{"formula": "low-density amorphous InGaZnO4 (4.75 g/cm³)", "case": "Zn atom (bonded to 3 O at 1.89 to 1.96 Å), quenched structure 2, no defects", "xc": "LAK on r2SCAN geometries", "remark": "such values missed their lab check; a learned potential made the glass", "C_Q(⁶⁷Zn) [MHz]": 50.8}